{"compound": "ZnIn2Te4", "space_group": "P-42m", "method": "HSE06 with spin–orbit coupling", "number density of carriers of each sign without doping at 600 K [cm^-3]": 1.5e+14, "number density of carriers of each sign without doping at 900 K [cm^-3]": 1.9e+16}
{"compound": "double perovskite La2MgHfO6", "system": "at 600 K", "method": "r²SCAN", "lattice thermal conductivity (k_L) [W/(m·K)]": 2.2, "κ_L (isotopically pure) [W/(m·K)]": 2.2, "lattice thermal conductivity κ_L for 100 nm grains [W/(m·K)]": 1.8, "thermal diffusivity of the lattice [mm²/s]": 0.74, "C_V [MJ/(m³ K)]": 2.97, "specific-heat-weighted anharmonic phonon linewidth in percent of frequency": 6.1}
{"compound": "Lu2CCl2", "space_group": "R-3m", "method": "r²SCAN+rVV10 and r²SCAN", "Fröhlich coupling constant α for electrons": 1.53, "e⁻ polaron binding energy [meV]": 75, "polaron mass for electrons [m₀]": 0.78, "Fröhlich electron-phonon coupling parameter for holes": 2.57, "polaron binding energy E_p (holes) [meV]": 128, "mean energy of the longitudinal polar phonons [meV]": 49}
{"compound": "Ag2 Cu1 O7 P2", "space_group": "C2/c", "method": "r²SCAN", "average phonon frequency of the Ag atoms [cm-1]": 88, "average phonon frequency of the Cu atoms [cm-1]": 208, "average phonon frequency of the P atoms [cm-1]": 623, "average phonon frequency of the O atoms [cm-1]": 502}
{"compound": "rock-salt lutetium mononitride", "system": "electron transport", "method": "r²SCAN with spin–orbit coupling", "remark": "The undoped crystal's own electrons and holes change the coefficient by 10 μV/K or more up to 10¹⁸ per cm³ at 300 K, up to 10¹⁹ at 600 K and up to 10²⁰ at 900 K, and the second set's often at heavier doping and lower temperature too. Those values hang on the gap, and on giving electrons and holes the same relaxation time. r2SCAN usually makes a gap too narrow", "thermopower at 900 K for a doping level of 1e+18 cm⁻³ [μV K⁻¹]": -91, "thermopower at 900 K for a doping level of 1e+19 cm⁻³ [μV K⁻¹]": -116, "thermopower at 900 K for a doping level of 1e+20 cm⁻³ [μV K⁻¹]": -156}
{"compound": "K2 O12 Se4 Zn3", "space_group": "C2/c", "method": "r²SCAN", "highest phonon frequency ω_max [cm-1]": 828, "highest Γ-point LO phonon wavenumber [cm-1]": 826, "average phonon wavenumber [cm-1]": 325, "θ_D (from mean phonon frequency) [K]": 624, "width of the widest forbidden frequency range between phonon bands [cm-1]": 159, "zero-point energy correction [meV atom⁻¹]": 60.5}
{"compound": "Na3GaS3", "space_group": "P21/c", "method": "r²SCAN", "Fröhlich effective mass for holes [m₀]": 2.1, "Fröhlich effective mass for electrons [m₀]": 0.31}
{"compound": "Cl1 F5 Mn3", "space_group": "Cmmm", "method": "r²SCAN+U", "remark": "has imaginary modes; without LO-TO splitting", "top zone-centre optical mode [cm-1]": 455}
{"compound": "GaP3O9", "space_group": "P21/c", "method": "r²SCAN", "average phonon frequency of the Ga atoms [cm-1]": 236, "average phonon frequency of the P atoms [cm-1]": 651, "average phonon frequency of the O atoms [cm-1]": 547}
{"compound": "Ag1 Cu1 Sn1 Te4 Zn1", "space_group": "I-4", "system": "hole carriers", "method": "r²SCAN with spin–orbit coupling", "remark": "The undoped crystal's own electrons and holes change the coefficient by 10 μV/K or more up to 10²⁰ per cm³ at 300 K, up to 10²⁰ at 600 K and up to 10²⁰ at 900 K, and the second set's often at heavier doping and lower temperature too. Those values, of which some even have their sign reversed, hang on the overlap, and on giving electrons and holes the same relaxation time. r2SCAN can close a real gap. HSE06 gives these bands a gap of 0.24 eV", "maximum S²σ/τ at 300 K [×10¹⁰ W/(m K² s)]": 4.5, "maximum S²σ/τ at 600 K [×10¹⁰ W/(m K² s)]": 18, "maximum S²σ/τ at 900 K [×10¹⁰ W/(m K² s)]": 38}
{"compound": "Hf1 La2 O5", "space_group": "C2/c", "system": "hole carriers", "method": "HSE06 with spin–orbit coupling", "thermopower at 300 K for a doping level of 1e+18 cm⁻³ [μV K⁻¹]": 730, "thermopower at 300 K for a doping level of 1e+19 cm⁻³ [μV K⁻¹]": 532, "thermopower at 300 K for a doping level of 1e+20 cm⁻³ [μV K⁻¹]": 335, "thermopower at 300 K for a doping level of 1e+21 cm⁻³ [μV K⁻¹]": 144}
{"compound": "Ga2 Ti1", "space_group": "I41/amd", "method": "r²SCAN", "ρ(300 K) [uOhm cm]": 21}
{"compound": "dibarium silicide", "space_group": "Pnma", "method": "r²SCAN with spin–orbit coupling", "remark": "The undoped crystal's own electrons and holes change the coefficient by 10 μV/K or more up to 10¹⁸ per cm³ at 300 K, up to 10¹⁹ at 600 K and up to 10²⁰ at 900 K, and the second set's often at heavier doping and lower temperature too. Those values, of which some even have their sign reversed, hang on the gap, and on giving electrons and holes the same relaxation time. r2SCAN usually makes a gap too narrow. HSE06 gives these bands a gap of 0.32 eV", "a-axis Seebeck coefficient α_a (undoped, T = 300 K) [μV K⁻¹]": -213, "a-axis Seebeck coefficient α_a (undoped, T = 600 K) [μV K⁻¹]": -98, "a-axis Seebeck coefficient α_a (undoped, T = 900 K) [μV K⁻¹]": -75, "thermopower S (undoped, b direction, 300 K) [μV K⁻¹]": 50, "thermopower S (undoped, b direction, 600 K) [μV K⁻¹]": 35, "thermopower S (undoped, b direction, 900 K) [μV K⁻¹]": 9}
{"compound": "ytterbium hexaboride", "space_group": "Pm-3m", "method": "r²SCAN with spin–orbit coupling", "remark": "The undoped crystal's own electrons and holes change the coefficient by 10 μV/K or more up to 10²¹ per cm³ at 300 K, up to 10²¹ at 600 K and up to 10²¹ at 900 K, and the second set's often at heavier doping and lower temperature too. Those values, of which some even have their sign reversed, hang on the gap, and on giving electrons and holes the same relaxation time. r2SCAN usually makes a gap too narrow; The holes are so heavy that they may hop rather than move in bands, which the calculation assumes", "intrinsic Seebeck coefficient at 300 K [μV K⁻¹]": -121, "intrinsic Seebeck coefficient at 600 K [μV K⁻¹]": -101, "intrinsic Seebeck coefficient at 900 K [μV K⁻¹]": -91}
{"compound": "Ca1 Fe1 La2 O6", "space_group": "C2/m", "method": "r²SCAN+U and HSE06", "optical permittivity ε_opt": 4.91, "ε_ion": 41.0, "RI": 2.21, "Δn": 0.173, "sub-bandgap reflectance": 0.143, "electronic polarizability volume [Å³ per formula unit]": 18.1}
{"compound": "Ag1 B3 O5", "space_group": "Pna21", "method": "r²SCAN", "NLO coefficient d_powder [pm/V]": 1.09, "maximum second-order NLO coefficient d for co-polarized fundamental and SH waves [pm/V]": 1.87, "Miller's delta [pm/V]": 0.093}